1. alpha-quartz SiO2 [P3221], Al on Si's site next to Hf on Si's site, charge 0, spin 1/2, about C1 symmetry, nucleus: O with 2 Si at 1.61 to 1.62 Å, 4.75 Å from the atom with the most spin: PBEsol on HSE06 geometries (remark: HSE06, which gave the structure, may spread the hole too far) ¹⁷O Fermi contact term -0.17 MHz, axial component of the ¹⁷O hyperfine tensor, (A∥ − A_iso)/2 -8.02 MHz, ¹⁷O nuclear quadrupole coupling e²Qq/h -4.60 MHz, ∫(ρ↑ − ρ↓) dV over the atom's Voronoi cell 0.048 electrons